formula; symmetry; case; method; remark; result
MnGa2Al6; No. 189; +2% uniaxial strain along [0001]; BLYP; doubtful; mean density of states in a window of roughly ±0.2 eV centred on EF 0.353 states/eV per atom
Cu4Zn2SiGeS8; No. 5; -; PBEsol+D3(BJ); -; calculated minimum direct band gap 0.915 eV
InSbS2; R3m; -0.75% biaxial strain in the (0001) plane; rVV10; -; calculated electronic band gap 0.4 eV
Zn2CdHg2Se2Te3; No. 1; Cm order with 46% unlike pairs; PET-OMAD-S (machine-learned potential); -; E_rel (reference: Cm ordering, 54% unlike pairs) 1.221 meV per atom
HfZrMo4O16; No. 5; -1% biaxial strain in the (001) plane; r2SCAN meta-GGA; -; volume 13 Å^3/atom
CoAl5; No. 123; -; EAM (force field); without LO-TO splitting; top zone-centre optical mode 297 1/cm
TlRuCrO6; No. 149; -; HSE06 hybrid DFT; doubtful; calculated electronic band gap 0.0 eV
Hf5MoRu4; No. 123; -; MS0; -; ΔEf -0.7 eV atom⁻¹
Hf2TaS2Se4; No. 8; -; rev-vdW-DF2; -; "length of lattice vector a 18.69 angstrom; length of lattice vector b 3.594 angstrom; c 6.120 angstrom; D_calc 7.416 g/cm^3; average nearest-neighbor distance 2.576 angstrom; conventional-cell β 90.38 deg"
CoPd2NiSi4; No. 6; -; MACE-MPA-0 (machine-learned potential); -; compression modulus 163 GPa
LiNbRhGa; No. 216; -; DFT-LDA; -; hole eff. mass (directional harmonic avg.) 0.248 m_0
PbHgSe2; No. 38; at 4 GPa; DFT-LDA; -; volume 23 Å^3/atom
Hg3STe2; No. 1; -; MACE-MPA-0 (machine-learned potential); -; ΔEf -0.1 eV atom⁻¹
C6H2B2Br2Se4; No. 2; on the lattice of C6H2B2Cl2Se4; r²SCAN+D3(BJ); -; CBM effective mass 1.43 m_0
Zr3VCN3; No. 123; -; MS-PBEl; not the ground state; magnetic moment 0.2 μB/atom
Rh8Cu; No. 139; -; HSE06 hybrid DFT; -; calculated electronic band gap 0.0 eV